Calculations on the (100) surface of Co₄Pt₅ [No. 139] (outermost layer a half-occupied layer of Co₂Pt, subsurface Co₂Pt and, on the other side, outermost layer a half-occupied layer of Co₂Pt, subsurface 3 Pt) with r²SCAN yield a mean surface energy of 2.13 J/m² and a mean tensile surface stress averaged over directions of 1.7 N/m.
With r²SCAN, we obtain for the (110) surface of Th₂Ag [No. 140] (outermost layer a half-occupied layer of Th, subsurface 2 Ag and, on the other side, outermost layer a half-occupied layer of Th, subsurface 2 Th) a mean surface energy of 1.25 J/m² and a mean tensile surface stress averaged over directions of 1.3 N/m.
With r²SCAN, we obtain for the (101̄0) surface of Y₃Ni₂In₃ [No. 189] (outermost layer In, subsurface Ni and, on the other side, outermost layer YIn, subsurface In) a mean surface energy of 1.22 J/m² and a mean tensile surface stress averaged over directions of 1.1 N/m.
With r²SCAN, we obtain for the (100) surface of Ti₃AlC [No. 221] (outermost layer TiAl, subsurface Ti₂C and, on the other side, outermost layer Ti₂C, subsurface TiAl) a mean surface energy of 2.07 J/m² and a mean tensile surface stress averaged over directions of 2.0 N/m.
With r²SCAN, we obtain for the (111) surface of GdMg₃ [No. 225] (outermost layer Gd, subsurface Mg and, on the other side, outermost layer Mg, subsurface Mg and Mg) a mean surface energy of 1.12 J/m² and a mean tensile surface stress averaged over directions of 0.9 N/m.
With r²SCAN, we obtain for the (100) surface of SrCaPd₂Sn₄ [No. 38] (outermost layer a half-occupied layer of Sn, subsurface Sn and CaPd and, on the other side, outermost layer a half-occupied layer of Sn, subsurface SrPd) a mean surface energy of 0.78 J/m² and a mean tensile surface stress averaged over directions of 1.4 N/m.
With r²SCAN, we obtain for the (100) surface of Y₂FeGaC [No. 123] (outermost layer YGa, subsurface YFeC and, on the other side, outermost layer YFeC, subsurface YGa) a mean surface energy of 1.28 J/m² and a mean tensile surface stress averaged over directions of 1.9 N/m.
With r²SCAN, we obtain for the (100) surface of Bi₂Cu₂O₂TeSe [No. 99] (outermost layer BiCuOTe, subsurface BiCuOSe and, on the other side, outermost layer BiCuOSe, subsurface BiCuOTe) a mean surface energy of 0.42 J/m² and a mean tensile surface stress averaged over directions of -0.3 N/m.
Calculations on the (011̄5) surface of Zn₃InGaO₆ [No. 160] (outermost layer 2 O, subsurface ZnGa and, on the other side, outermost layer 2 O, subsurface 2 Zn) with r²SCAN yield a mean surface energy of 1.45 J/m² and a mean tensile surface stress averaged over directions of 1.4 N/m.
Calculations on the (100) surface of RuSb [No. 62] (outermost layer a half-occupied layer of Sb, subsurface Sb and, on the other side, outermost layer a half-occupied layer of Sb, subsurface 2 Ru) with r²SCAN yield a mean surface energy of 1.92 J/m² and a mean tensile surface stress averaged over directions of 1.6 N/m.
With r²SCAN, we obtain for the (100) surface of Sc₆Ga₂O [No. 225] (outermost layer Sc₂Ga₂, subsurface Sc₄O and, on the other side, outermost layer Sc₄O, subsurface Sc₂Ga₂) a mean surface energy of 1.24 J/m² and a mean tensile surface stress averaged over directions of 1.9 N/m.
With r²SCAN, we obtain for the (001) surface of UCoGa₅ [No. 123] (outermost layer UGa, subsurface 2 Ga and, on the other side, outermost layer 2 Ga, subsurface Co) a mean surface energy of 1.41 J/m² and a mean tensile surface stress averaged over directions of 1.3 N/m.
Calculations on the (110) surface of perovskite Ti₃AlN (outermost layer TiAlN, subsurface 2 Ti and, on the other side, outermost layer 2 Ti, subsurface TiAlN) with r²SCAN yield a mean surface energy of 2.47 J/m² and a mean tensile surface stress averaged over directions of 2.2 N/m.
Calculations on the (102) surface of Sc2NiCuGa4 [Amm2] (ending in Sc over Ga) with r²SCAN yield a mean surface energy of 1.48 J/m² and a mean tensile surface stress averaged over directions of 2.1 N/m.
Calculations on the (001) surface of Cd₄TeSe₃ [No. 25] (outermost layer a half-occupied layer of Cd, subsurface TeSe and, on the other side, outermost layer a half-occupied layer of Cd, subsurface 2 Se) with r2SCAN+rVV10 yield a mean surface energy of 0.53 J/m² and a mean tensile surface stress averaged over directions of 0.1 N/m.
Calculations on the (110) surface of Hf₂Ga [No. 140] (outermost layer 2 Hf, subsurface Hf and, on the other side, outermost layer Hf, subsurface 2 Ga) with r²SCAN yield a mean surface energy of 2.22 J/m² and a mean tensile surface stress averaged over directions of 1.1 N/m.
With r²SCAN, we obtain for the (101) surface of Cu₂InGaS₄ [No. 82] (outermost layer S, subsurface In, S and Ga and, on the other side, outermost layer Cu, subsurface S) a mean surface energy of 0.55 J/m² and a mean tensile surface stress averaged over directions of -0.1 N/m.
Calculations on the (101̄1) surface of Ca₅Sb₃ [No. 193] (outermost layer CaSb, subsurface Ca and, on the other side, outermost layer Ca, subsurface Sb) with r2SCAN+rVV10 yield a mean surface energy of 0.83 J/m² and a mean tensile surface stress averaged over directions of -0.1 N/m.
With r²SCAN, we obtain for the (110) surface of Sc5Te2 [Cmcm] (ending in Sc over Sc, Sc and Sc and, on the other side, ending in Te over Sc, Sc and Te) a mean surface energy of 0.91 J/m² and a mean tensile surface stress averaged over directions of 1.9 N/m.
With r²SCAN, we obtain for the (0001) surface of Mg2PtZn3 [R-3m] (ending in 3 Zn over Mg and, on the other side, ending in Mg over Pt) a mean surface energy of 1.42 J/m² and a mean tensile surface stress averaged over directions of 2.0 N/m.
Calculations on the (100) surface of Ca₃AsBr₃ [No. 221] (outermost layer Ca₂AsBr, subsurface CaBr₂ and, on the other side, outermost layer CaBr₂, subsurface Ca₂AsBr) with r2SCAN+rVV10 yield a mean surface energy of 0.44 J/m² and a mean tensile surface stress averaged over directions of 0.7 N/m.
Calculations on the (112̄0) surface of TiNiGa [No. 189] (outermost layer 2 Ni (out of 3 Ni), subsurface Ti and, on the other side, outermost layer Ni (out of 3 Ni), subsurface 2 Ga) with r²SCAN yield a mean surface energy of 2.30 J/m² and a mean tensile surface stress averaged over directions of 2.4 N/m.
With r²SCAN, we obtain for the (311) surface of half-Heusler VRuSb (outermost layer Ru, subsurface Sb and, on the other side, outermost layer V, subsurface Sb) a mean surface energy of 1.67 J/m² and a mean tensile surface stress averaged over directions of 0.7 N/m.
With r2SCAN+U, we obtain for the (011) surface of Ag₂NiGaF₇ [No. 74] (outermost layer Ag (out of AgNi₂Ga), subsurface 3 F and, on the other side, outermost layer F, subsurface 2 F, Ni₂Ga (out of AgNi₂Ga) and 2 F) a mean surface energy of 0.64 J/m², a filled surface states above valence top of 0.17 eV and a mean tensile surface stress averaged over directions of 0.8 N/m.